PW91 predicts that zirconium iron germanide (Zr2Fe3Ge) in P6_3/mmc has a density of states within about 0.4 eV of the Fermi level of 0.653 states/eV per atom, a spin polarisation near the Fermi level of -8.22 % and a largest spin moment on one atom of 1.686 μB.